First-principles data

cubic AlAs (aluminium arsenide) (F-43m, #216), Al recoil, PKA bonded to 4 As, 144-atom supercell, T = 0 K, recoil about 3° off [111] and 3° from the direction to a bonded neighbor, impact parameter 0.1 Å with the As atom 2.5 Å ahead / r2SCAN molecular dynamics (remark: not checked against measurements; from the kinematics of one head-on collision with a free atom) / E_min of H ions to transfer Ed (any surviving defect) 171 eV / E_min of He ions to transfer Ed (any surviving defect) 52.7 eV / E_min of B ions to transfer Ed (any surviving defect) 29.0 eV / E_min of F ions to transfer Ed (any surviving defect) 24.4 eV / E_min of Ar ions to transfer Ed (any surviving defect) 24.6 eV / E_min of As ions to transfer Ed (any surviving defect) 30.4 eV